Calculated properties

| crystal | symmetry | case | method | remark | formation energy per atom [eV atom⁻¹] | measured |
|---|---|---|---|---|---|---|
| orthorhombic Fe14AlSn | Cmmm | - | GAM | doubtful: it includes the strain energy of another functional's geometry | 0.0 | - |
| triclinic Ag2GeS3 | P1 | - | r2SCAN | doubtful: it includes the strain energy of another functional's geometry | -0.1 | Ag2GeS3 (Cmc21): formation enthalpy -198 kJ/mol (298 K, EMF) |
| CuAl3P2S2 | P-4m2 | - | SCAN+rVV10 | - | -0.9 | - |
| MgZn4Se2Te3 | R3m | - | PBEsol+D3 | doubtful: it includes the strain energy of another functional's geometry | -0.4 | - |
| orthorhombic Cd2Hg3S2Te3 | Imm2 | - | PET-OMat-S (machine-learned potential) | - | -0.1 | - |
| Co2AlSi2 | P-3m1 | - | r2SCAN | - | -0.5 | - |
| VW2Pd12 | I4/m | - | PBEsol | - | -0.2 | - |
| trigonal MgS (magnesium sulfide) | P3m1 | - | MACE-MPA-0 (machine-learned potential) | - | -1.4 | MgS (Fm-3m): formation enthalpy -346 kJ/mol (298.15 K) |
| tetragonal Au2InBS4 | I-4 | - | r2SCAN | - | -0.3 | - |
| Sc4Te3Se | Cmmm | Imma order with 42% unlike pairs | MS-B86bl | doubtful: it includes the strain energy of another functional's geometry | -1.2 | - |
| monoclinic C6H2Cl4 | P21/c | - | HSE06+D3(BJ) | doubtful: it includes the strain energy of another functional's geometry | -0.1 | - |
| La3AuN3 | P4/mmm | - | vdW-DF-C09 | - | -1.5 | - |